DFT results

compound & system & method & remark & result \\
\hline
gas-phase reaction BCpCl2 → BCpCl + Cl & - & PBE0-D3(BJ) & not checked against measurements & bond dissociation enthalpy at 298 K 467.2 kJ/mol; reaction entropy at 298 K and 1 bar 128 J/(mol K) \\
CH₂NH(ads) on RuAl(100) with Al termination & - & rev-vdW-DF2 & - & shortest bond from adsorbate C to surface Al 2.10 Å; shortest bond from adsorbate N to surface Al 1.97 Å; C-H bond length within the adsorbate 1.11 Å; C-N bond length within the adsorbate 1.52 Å; N-H bond length within the adsorbate 1.03 Å \\
amorphous In-Ga-Zn oxide (In:Ga:Zn = 1:1:2) & O vacancy holding two H (charge +1; as two H on metals; the missing O was bonded to 1 In and 3 Zn; nearest metals Zn at 1.8 Å, Zn at 2.1 Å, In at 2.1 Å, Zn at 2.6 Å and Zn at 3.5 Å) & r2SCAN meta-GGA & not checked against measurements; a learned potential made the glass; this form is never the stable one in HSE06 & standard deviation of the whole ESR pattern from In, Ga and H hyperfine splittings 30.4 mT; standard deviation of the whole ESR pattern from In, Ga and H hyperfine splittings (without the nucleus that adds most) 9.8 mT; participation ratio of the spin (as a share of a cell of about 160 atoms) 0.080 \\
freestanding (111)-oriented HfO₂ thin film 6 cation layers thick, cut from the ferroelectric orthorhombic Pca2_1 phase & polar axis along c, clean surfaces & r2SCAN+rVV10 & not checked against measurements & spacing between cation layers 1 and 2 (counted from the polarization's positive face) 2.944 Å; spacing between cation layers 2 and 3 (counted from the polarization's positive face) 2.958 Å; spacing between cation layers 3 and 4 (counted from the polarization's positive face) 2.959 Å; spacing between cation layers 4 and 5 (counted from the polarization's positive face) 2.957 Å; spacing between cation layers 5 and 6 (counted from the polarization's positive face) 2.943 Å \\
wurtzite AlN alloyed with La at 33.3% of the cation sites & (0001) film, -2% epitaxial strain, one Al₃₂La₁₆N₄₈ SQS supercell & DFT (PBEsol) & the same calculation in r2SCAN+rVV10 missed its lab check & electromechanical coupling kt² 1.9 % \\
amorphous InGaZnO4 with 6.9 OH per nm² & reaction O-Zr(NMe2)3* + H2O → O-Zr(NMe2)2(OH)* + HNMe2 (co-reactant's ligand exchange; following O-H* + Zr(NMe2)4 → O-Zr(NMe2)3* + HNMe2; the grafted Zr is bonded to one O and one OH of the surface), 1.16 nm² cell & HSE06-D3(BJ)//r2SCAN+rVV10 & not checked against measurements; one patch of a glass that a learned potential made & adsorption energy before reaction (negative if bound) -1.07 eV; reaction energy (from the separated reactants to the separated products) -1.05 eV; reaction energy (from the separated reactants to the adsorbed products, before desorption) -1.30 eV; desorption energy of the gaseous product 0.25 eV \\
gaseous [ZnCl(OAc)]2 & - & PBE0-D3(BJ) & - & shortest Zn-Cl distance (centre to ligand) 2.282 Å; longest Zn-Cl distance (centre to ligand) 2.286 Å; Zn-O distance (centre to ligand) 2.013 Å; intrinsic atomic orbital charge on the central Zn 1.42 e; Bader charge on the central Zn 1.26 e; distance between the two central atoms 3.059 Å \\
fcc Ir(111)/O/fcc Ir(111) junction with 15.6 O atoms per nm² & layers from bottom to top, close-packed rows in parallel, the two leads related by a twin & r2SCAN + Landauer transport & this method missed its lab check on sharp joins of pure metals; an idealized interface; a lower structure may exist & specific resistance 0.779 fΩ m²; mean electron reflection probability 59.6 %; Landauer conductance per area 0.7654 ×10¹⁵ S/m² \\